AsAuGe in C2, #5, Se_{As} center, at the defect's most favorable μ limit by r2SCAN with HSE06 band edges → defect formation energy of the +1 charge state for EF at the valence band edge 0.13 eV, defect formation energy of the 0 charge state for EF at the valence band edge 0.58 eV, defect formation energy of the -1 charge state for EF at the valence band edge 1.52 eV